{"compound": "ordered Al₀.₂₅Ga₀.₇₅As₀.₇₅Sb₀.₂₅", "space_group": "Pmm2, No. 25", "method": "r²SCAN", "remark": "doubtful", "hole mass (harmonic mean over directions) [m_e]": 0.275}